DFT results

C14 Laves phase Cr$_2$Ti | r²SCAN | calculated density: 6.347 g cm⁻³ | mean nearest-neighbour (NN) spacing: 2.519 angstrom | cell length a: 4.855 angstrom | c-axis length: 7.785 angstrom | average of the 16 shortest interatomic distances from the Ti site: 2.859 angstrom [experiment: a = 4.932, c = 7.961 Å (MgZn2 type (C14), high-temperature phase)]
N$_2$SiZn [#166], +1.8% shear strain between [0001] and [11-20] | PBE (remark: doubtful) | hole conductivity effective mass (directional harmonic mean): 0.669 m_e
Ce$_2$HfO$_6$ [#139] | MACE-MPA-0 (machine-learned potential) | formation enthalpy: -3.59 eV atom⁻¹
NZr [#194], +3% biaxial strain in the (0001) plane, other dimensions held | PBEsol | density of states within about 0.2 eV of the Fermi energy: 0.259 states/eV per atom | energy difference ΔE with respect to the unstrained lattice: 40.23 meV per atom | mean in-plane normal stress in the tension-positive convention: 17.43 GPa
Sc2GaAlN4 [P3m1] | PET-OMAD-S+D3(BJ) (machine-learned potential) | bulk modulus K: 164 GPa
WTiMo2Te8 [Pmm2], -0.75% uniaxial strain along [100] | r²SCAN | computed energy gap: 0.00 eV
Al$_6$Cu$_6$Lu [#71], +0.8% biaxial strain in the (001) plane | PET-OMat-S (machine-learned potential) | energy difference ΔE with respect to the unstrained lattice: 1.291 meV per atom | mean in-plane normal stress in the tension-positive convention: 1.771 GPa
Ru2CoNiSi8 [P2/m] | PET-OMat-S (machine-learned potential) (remark: without LO-TO splitting) | highest optical phonon frequency at Γ: 355 cm⁻¹